Relaxed structures from a DFT study of interstitial Be at the Lomer edge dislocation in Si (Fd-3m)

They can include metastable forms and reference structures, such as a clean host or a free molecule. Learned potentials proposed many of the starting structures, and made any amorphous part.

The defect in the dipole's cell (BeSi560, charge +1, net moment 1 μB), relaxed in r2SCAN:
561
Lattice="19.118 -19.3038 -1.9265 19.1181 19.3038 1.9234 0 0 15.3992" pbc="T T T"
Si 19.2 -17.248 -0.001
Si 21.216 -15.863 -0.003
Si 17.392 -15.839 -0.006
Si 15.897 -11.672 -0.012
Si 19.632 -11.737 -0.003
Si 23.471 -11.73 -0.002
Si 12.129 -11.559 -0.008
Si 25.45 -10.365 -0.002
Si 10.197 -10.292 0.004
Si 14.051 -10.291 0.004
Si 17.789 -10.314 -0.002
Si 21.554 -10.342 -0.002
Si 8.274 -6.47 0
Si 12.115 -6.468 -0.001
Si 15.826 -6.306 -0.001
Si 19.53 -6.192 -0.002
Si 23.397 -6.162 -0.002
Si 27.351 -6.03 -0.002
Si 31.274 -6.031 -0.002
Si 10.194 -5.235 0
Si 6.49 -5.021 0
Si 13.898 -5.02 -0.001
Si 17.579 -4.813 -0.001
Si 21.395 -4.804 -0.002
Si 25.289 -4.735 -0.003
Si 33.334 -4.734 -0.001
Si 29.314 -4.567 -0.003
Si 9.003 -1.242 -0.001
Si 11.384 -1.242 0
Si 5.412 -0.764 0
Si 14.975 -0.763 -0.001
Si 1.541 -0.708 0
Si 18.846 -0.708 -0.001
Si 22.716 -0.667 -0.002
Si 35.907 -0.665 -0.002
Si 26.654 -0.543 -0.001
Si 31.968 -0.544 -0.004
Si 18.853 -18.59 1.924
Si 17.589 -14.493 1.923
Si 21.395 -14.494 1.923
Si 19.534 -13.101 1.923
Si 23.397 -13.132 1.923
Si 15.868 -12.965 1.925
Si 10.196 -9.007 1.924
Si 14.051 -9.003 1.924
Si 17.784 -8.98 1.924
Si 21.553 -8.952 1.923
Si 25.45 -8.93 1.923
Si 29.312 -8.923 1.923
Si 8.262 -7.744 1.925
Si 12.127 -7.742 1.924
Si 15.896 -7.618 1.924
Si 19.629 -7.558 1.923
Si 23.471 -7.565 1.923
Si 27.376 -7.479 1.923
Si 10.194 -3.99 1.925
Si 6.583 -3.72 1.925
Si 13.805 -3.719 1.924
Si 17.388 -3.457 1.924
Si 21.213 -3.434 1.923
Si 25.16 -3.339 1.923
Si 33.462 -3.334 1.925
Si 29.31 -3.106 1.923
Si 8.505 -2.475 1.924
Si 11.882 -2.475 1.925
Si 4.986 -2.097 1.925
Si 15.401 -2.095 1.924
Si 19.197 -2.051 1.924
Si 23.054 -2.018 1.923
Si 35.569 -2.018 1.921
Si 27.057 -1.892 1.921
Si 31.563 -1.885 1.924
Si 7.939 1.897 1.925
Si 12.448 1.897 1.925
Si 3.938 2.023 1.925
Si 16.451 2.023 1.924
Si 20.309 2.055 1.923
Si 24.107 2.098 1.922
Si 34.531 2.094 1.921
Si 31.003 2.444 1.87
Si 27.631 2.479 1.927
Si 10.194 3.114 1.925
Si 6.044 3.346 1.925
Si 14.343 3.345 1.925
Si 18.291 3.44 1.924
Si 22.119 3.463 1.923
Si 25.704 3.723 1.918
Si 32.93 3.716 1.914
Si 29.316 4.002 1.914
Si 8.258 7.487 1.925
Si 12.13 7.486 1.925
Si 16.036 7.573 1.925
Si 19.876 7.566 1.924
Si 23.609 7.625 1.922
Si 27.38 7.755 1.91
Si 10.194 8.931 1.925
Si 14.056 8.938 1.925
Si 17.953 8.96 1.925
Si 21.72 8.988 1.923
Si 25.451 9.013 1.923
Si 23.681 12.996 1.923
Si 16.11 13.142 1.926
Si 19.975 13.112 1.924
Si 18.111 14.501 1.924
Si 21.927 14.49 1.924
Si 19.199 -17.248 3.849
Si 21.216 -15.864 3.849
Si 19.632 -11.737 3.85
Si 23.471 -11.73 3.848
Si 25.45 -10.365 3.848
Si 10.197 -10.292 3.845
Si 14.051 -10.291 3.845
Si 17.79 -10.314 3.85
Si 21.554 -10.342 3.848
Si 8.274 -6.47 3.85
Si 12.115 -6.468 3.85
Si 15.826 -6.307 3.849
Si 19.53 -6.192 3.848
Si 23.396 -6.163 3.848
Si 27.35 -6.031 3.848
Si 31.274 -6.031 3.848
Si 10.194 -5.235 3.849
Si 6.49 -5.021 3.85
Si 13.898 -5.02 3.849
Si 17.578 -4.813 3.848
Si 21.394 -4.804 3.848
Si 25.288 -4.736 3.848
Si 33.334 -4.734 3.848
Si 29.312 -4.567 3.848
Si 9.003 -1.242 3.849
Si 11.385 -1.242 3.85
Si 14.976 -0.762 3.849
Si 18.849 -0.708 3.849
Si 22.722 -0.667 3.848
Si 35.914 -0.671 3.847
Si 26.665 -0.547 3.848
Si 31.993 -0.539 3.848
Si 7.546 0.547 3.85
Si 12.842 0.548 3.849
Si 16.784 0.671 3.849
Si 20.658 0.713 3.848
Si 24.531 0.768 3.849
Si 34.111 0.768 3.847
Si 28.121 1.249 3.847
Si 30.505 1.243 3.848
Si 10.194 4.575 3.849
Si 6.17 4.743 3.849
Si 14.217 4.742 3.85
Si 18.109 4.809 3.849
Si 21.92 4.816 3.849
Si 25.585 5.012 3.848
Si 33.045 5.029 3.847
Si 29.266 5.285 3.847
Si 8.232 6.039 3.849
Si 12.155 6.038 3.849
Si 16.107 6.17 3.85
Si 19.97 6.199 3.849
Si 23.666 6.315 3.848
Si 27.326 6.502 3.849
Si 31.235 6.476 3.848
Si 21.722 10.323 3.849
Si 25.457 10.297 3.848
Si 14.057 10.373 3.85
Si 17.954 10.351 3.85
Si 16.035 11.739 3.85
Si 19.877 11.745 3.849
Si 23.612 11.684 3.848
Si 12.13 11.825 3.849
Si 22.118 15.846 3.849
Si 18.293 15.87 3.849
Si 20.309 17.253 3.849
Si 17.391 -15.839 3.853
Si 15.898 -11.671 3.861
Si 12.129 -11.558 3.857
Si 5.412 -0.764 3.85
Si 1.543 -0.709 3.85
Si 3.605 0.67 3.85
Be 31.012 3.72 3.854
Si 18.851 -18.59 5.775
Si 17.586 -14.485 5.776
Si 21.399 -14.494 5.774
Si 19.537 -13.103 5.774
Si 23.398 -13.132 5.773
Si 15.832 -12.996 5.775
Si 10.197 -9.012 5.774
Si 14.048 -9.009 5.774
Si 17.784 -8.98 5.775
Si 21.553 -8.952 5.773
Si 25.45 -8.93 5.773
Si 29.312 -8.923 5.773
Si 8.263 -7.748 5.772
Si 12.126 -7.744 5.773
Si 15.893 -7.622 5.772
Si 19.629 -7.558 5.774
Si 23.471 -7.565 5.773
Si 27.376 -7.479 5.773
Si 10.194 -3.99 5.775
Si 6.583 -3.72 5.775
Si 13.805 -3.719 5.774
Si 17.388 -3.457 5.773
Si 21.213 -3.434 5.773
Si 25.16 -3.339 5.772
Si 33.462 -3.334 5.771
Si 29.311 -3.105 5.773
Si 8.505 -2.475 5.774
Si 11.882 -2.476 5.775
Si 4.986 -2.097 5.775
Si 15.401 -2.095 5.774
Si 19.197 -2.051 5.774
Si 23.054 -2.018 5.774
Si 35.569 -2.019 5.774
Si 27.058 -1.892 5.775
Si 31.563 -1.885 5.771
Si 7.939 1.897 5.775
Si 12.448 1.897 5.774
Si 3.938 2.023 5.775
Si 16.451 2.023 5.774
Si 20.31 2.055 5.774
Si 24.107 2.098 5.775
Si 34.53 2.094 5.772
Si 31.003 2.442 5.829
Si 27.632 2.478 5.768
Si 10.194 3.113 5.774
Si 6.044 3.346 5.774
Si 14.343 3.345 5.774
Si 18.291 3.439 5.774
Si 22.119 3.463 5.775
Si 25.704 3.723 5.778
Si 32.929 3.716 5.781
Si 29.316 4.002 5.781
Si 8.258 7.486 5.774
Si 12.13 7.486 5.774
Si 16.036 7.573 5.774
Si 19.877 7.566 5.774
Si 23.609 7.625 5.775
Si 27.38 7.755 5.787
Si 10.194 8.93 5.774
Si 14.056 8.938 5.774
Si 17.953 8.96 5.774
Si 21.72 8.988 5.774
Si 25.451 9.014 5.774
Si 23.681 12.996 5.773
Si 16.109 13.142 5.774
Si 19.975 13.112 5.774
Si 18.111 14.501 5.774
Si 21.927 14.49 5.774
Si 19.204 -17.248 7.699
Si 21.219 -15.864 7.699
Si 17.395 -15.841 7.699
Si 15.894 -11.68 7.7
Si 19.632 -11.737 7.699
Si 23.471 -11.73 7.698
Si 12.129 -11.547 7.708
Si 25.451 -10.365 7.698
Si 10.194 -10.29 7.7
Si 14.054 -10.289 7.7
Si 17.785 -10.319 7.698
Si 21.554 -10.342 7.698
Si 8.274 -6.472 7.698
Si 12.115 -6.47 7.699
Si 15.825 -6.308 7.697
Si 19.53 -6.192 7.699
Si 23.397 -6.162 7.697
Si 27.351 -6.03 7.697
Si 31.274 -6.032 7.698
Si 10.194 -5.237 7.699
Si 6.491 -5.022 7.699
Si 13.898 -5.021 7.699
Si 17.578 -4.814 7.697
Si 21.395 -4.804 7.698
Si 25.289 -4.735 7.698
Si 33.334 -4.735 7.697
Si 29.314 -4.567 7.698
Si 9.003 -1.243 7.699
Si 11.384 -1.243 7.7
Si 5.412 -0.764 7.7
Si 14.975 -0.763 7.699
Si 1.541 -0.708 7.7
Si 18.845 -0.709 7.699
Si 22.716 -0.667 7.698
Si 35.907 -0.665 7.696
Si 26.654 -0.543 7.697
Si 31.968 -0.544 7.699
Si 7.546 0.547 7.7
Si 12.841 0.547 7.699
Si 3.605 0.67 7.7
Si 16.782 0.67 7.699
Si 20.654 0.712 7.699
Si 24.522 0.767 7.701
Si 34.099 0.77 7.7
Si 28.105 1.253 7.705
Si 10.194 4.575 7.699
Si 6.171 4.743 7.699
Si 14.218 4.742 7.699
Si 18.11 4.81 7.699
Si 21.926 4.818 7.699
Si 25.606 5.024 7.701
Si 33.017 5.027 7.707
Si 29.328 5.249 7.711
Si 8.233 6.039 7.699
Si 12.156 6.038 7.699
Si 16.109 6.17 7.699
Si 19.974 6.198 7.699
Si 23.678 6.312 7.699
Si 27.393 6.465 7.699
Si 31.243 6.482 7.708
Si 21.722 10.323 7.699
Si 25.456 10.297 7.7
Si 14.057 10.373 7.699
Si 17.954 10.351 7.699
Si 16.035 11.738 7.699
Si 19.877 11.745 7.699
Si 23.611 11.684 7.698
Si 12.13 11.825 7.699
Si 22.118 15.845 7.699
Si 18.293 15.87 7.699
Si 20.309 17.252 7.699
Si 30.474 1.215 7.766
Si 18.852 -18.591 9.624
Si 17.584 -14.484 9.623
Si 21.399 -14.494 9.623
Si 19.536 -13.105 9.623
Si 23.399 -13.132 9.623
Si 15.83 -12.993 9.624
Si 10.194 -9.008 9.624
Si 14.053 -9.004 9.624
Si 17.783 -8.983 9.623
Si 21.553 -8.951 9.623
Si 25.45 -8.93 9.622
Si 29.313 -8.923 9.623
Si 8.261 -7.745 9.624
Si 12.127 -7.745 9.624
Si 15.897 -7.618 9.624
Si 19.628 -7.56 9.623
Si 23.471 -7.564 9.623
Si 27.377 -7.478 9.623
Si 10.193 -3.991 9.624
Si 6.584 -3.722 9.624
Si 13.804 -3.72 9.624
Si 17.386 -3.459 9.623
Si 21.213 -3.434 9.623
Si 25.161 -3.336 9.622
Si 33.464 -3.338 9.622
Si 29.311 -3.105 9.623
Si 8.505 -2.476 9.624
Si 11.882 -2.477 9.624
Si 4.987 -2.098 9.625
Si 15.4 -2.096 9.623
Si 19.196 -2.052 9.624
Si 23.054 -2.018 9.623
Si 35.569 -2.017 9.622
Si 27.057 -1.889 9.624
Si 31.566 -1.893 9.625
Si 7.94 1.897 9.624
Si 12.448 1.897 9.624
Si 3.941 2.023 9.625
Si 16.448 2.023 9.624
Si 20.305 2.056 9.623
Si 24.099 2.1 9.625
Si 34.528 2.101 9.623
Si 27.62 2.487 9.628
Si 31.002 2.486 9.646
Si 10.194 3.113 9.624
Si 6.046 3.345 9.624
Si 14.342 3.345 9.624
Si 18.288 3.439 9.624
Si 22.113 3.463 9.624
Si 25.695 3.724 9.626
Si 32.928 3.719 9.626
Si 29.313 3.994 9.628
Si 8.258 7.487 9.624
Si 12.131 7.486 9.624
Si 16.036 7.573 9.624
Si 19.877 7.566 9.624
Si 23.611 7.626 9.623
Si 27.383 7.746 9.622
Si 10.195 8.931 9.624
Si 14.056 8.938 9.624
Si 17.953 8.96 9.624
Si 21.721 8.987 9.623
Si 25.457 9.008 9.621
Si 23.681 12.995 9.624
Si 16.11 13.142 9.623
Si 19.976 13.111 9.624
Si 18.111 14.5 9.624
Si 21.928 14.489 9.624
Si 19.204 -17.248 11.547
Si 21.219 -15.864 11.547
Si 17.395 -15.841 11.547
Si 15.895 -11.68 11.548
Si 19.632 -11.737 11.547
Si 23.472 -11.73 11.547
Si 12.13 -11.547 11.54
Si 25.451 -10.365 11.547
Si 10.194 -10.29 11.548
Si 14.055 -10.289 11.547
Si 17.786 -10.319 11.549
Si 21.555 -10.342 11.547
Si 12.115 -6.47 11.549
Si 15.825 -6.308 11.55
Si 19.53 -6.192 11.547
Si 23.397 -6.162 11.547
Si 27.35 -6.03 11.547
Si 31.275 -6.031 11.548
Si 10.194 -5.237 11.549
Si 13.898 -5.021 11.549
Si 17.577 -4.814 11.549
Si 21.394 -4.804 11.548
Si 25.289 -4.734 11.547
Si 33.336 -4.736 11.548
Si 29.313 -4.568 11.548
Si 9.003 -1.243 11.549
Si 11.385 -1.243 11.549
Si 5.412 -0.765 11.55
Si 14.975 -0.763 11.548
Si 1.543 -0.708 11.55
Si 18.846 -0.708 11.548
Si 22.718 -0.666 11.548
Si 35.906 -0.664 11.547
Si 26.659 -0.539 11.548
Si 31.965 -0.541 11.547
Si 7.546 0.547 11.549
Si 12.841 0.547 11.549
Si 3.606 0.67 11.55
Si 16.782 0.67 11.548
Si 20.654 0.713 11.548
Si 24.525 0.768 11.548
Si 34.098 0.768 11.547
Si 28.118 1.249 11.547
Si 30.496 1.238 11.548
Si 10.194 4.575 11.549
Si 6.172 4.743 11.549
Si 14.217 4.743 11.549
Si 18.109 4.81 11.549
Si 21.924 4.819 11.549
Si 25.603 5.028 11.548
Si 33.018 5.026 11.547
Si 29.312 5.245 11.547
Si 8.233 6.039 11.549
Si 12.155 6.038 11.549
Si 16.108 6.171 11.549
Si 19.972 6.199 11.549
Si 23.675 6.313 11.548
Si 27.389 6.473 11.548
Si 31.235 6.472 11.547
Si 21.723 10.323 11.548
Si 25.459 10.292 11.548
Si 14.057 10.373 11.549
Si 17.954 10.351 11.549
Si 16.036 11.739 11.548
Si 19.878 11.744 11.549
Si 23.614 11.68 11.548
Si 12.131 11.825 11.549
Si 22.118 15.845 11.548
Si 18.292 15.872 11.548
Si 20.309 17.253 11.548
Si 8.274 -6.472 11.551
Si 6.491 -5.022 11.55
Si 18.851 -18.59 13.472
Si 17.586 -14.485 13.47
Si 21.399 -14.494 13.472
Si 19.537 -13.103 13.472
Si 23.399 -13.132 13.472
Si 15.832 -12.996 13.472
Si 10.197 -9.012 13.474
Si 14.048 -9.009 13.474
Si 17.784 -8.98 13.472
Si 21.553 -8.951 13.472
Si 25.45 -8.93 13.472
Si 29.313 -8.923 13.473
Si 8.263 -7.748 13.476
Si 12.126 -7.744 13.474
Si 15.893 -7.622 13.475
Si 19.629 -7.558 13.472
Si 23.471 -7.564 13.472
Si 27.377 -7.478 13.472
Si 10.194 -3.99 13.474
Si 6.583 -3.72 13.474
Si 13.805 -3.719 13.473
Si 17.387 -3.457 13.473
Si 21.213 -3.434 13.472
Si 25.162 -3.336 13.473
Si 33.464 -3.338 13.473
Si 29.311 -3.105 13.472
Si 8.505 -2.475 13.474
Si 11.882 -2.476 13.474
Si 4.986 -2.097 13.475
Si 15.401 -2.095 13.473
Si 19.197 -2.051 13.473
Si 23.054 -2.018 13.472
Si 35.569 -2.017 13.472
Si 27.058 -1.889 13.471
Si 31.566 -1.893 13.47
Si 7.94 1.897 13.474
Si 12.448 1.897 13.474
Si 3.941 2.023 13.474
Si 16.448 2.023 13.473
Si 20.304 2.056 13.473
Si 24.099 2.101 13.472
Si 34.528 2.101 13.47
Si 27.621 2.487 13.467
Si 31.002 2.485 13.451
Si 10.194 3.113 13.474
Si 6.046 3.345 13.474
Si 14.342 3.345 13.474
Si 18.288 3.44 13.474
Si 22.113 3.463 13.473
Si 25.695 3.724 13.47
Si 32.928 3.719 13.467
Si 29.313 3.994 13.467
Si 8.258 7.487 13.474
Si 12.131 7.486 13.474
Si 16.036 7.573 13.474
Si 19.877 7.566 13.474
Si 23.611 7.626 13.473
Si 27.383 7.747 13.473
Si 10.195 8.931 13.474
Si 14.057 8.938 13.474
Si 17.953 8.96 13.474
Si 21.721 8.987 13.473
Si 25.457 9.008 13.475
Si 23.681 12.995 13.472
Si 16.11 13.141 13.474
Si 19.975 13.112 13.473
Si 18.111 14.502 13.473
Si 21.928 14.489 13.473
Si 30.474 1.216 15.332
Si 7.546 0.547 15.399
Si 12.841 0.547 15.399
Si 3.604 0.67 15.399
Si 16.782 0.671 15.398
Si 20.654 0.713 15.397
Si 24.522 0.767 15.396
Si 34.099 0.77 15.393
Si 28.106 1.253 15.39
Si 10.194 4.575 15.399
Si 6.171 4.743 15.399
Si 14.218 4.742 15.399
Si 18.11 4.81 15.399
Si 21.926 4.818 15.398
Si 25.606 5.024 15.394
Si 33.017 5.027 15.386
Si 29.327 5.249 15.383
Si 8.233 6.039 15.399
Si 12.156 6.038 15.399
Si 16.109 6.17 15.399
Si 19.973 6.199 15.398
Si 23.678 6.312 15.397
Si 27.392 6.465 15.396
Si 31.243 6.482 15.386
Si 21.722 10.324 15.398
Si 25.456 10.297 15.397
Si 14.057 10.373 15.399
Si 17.954 10.351 15.399
Si 16.035 11.739 15.399
Si 19.877 11.745 15.398
Si 23.611 11.684 15.398
Si 12.131 11.825 15.399
Si 22.118 15.845 15.398
Si 18.292 15.871 15.399
Si 20.309 17.253 15.398
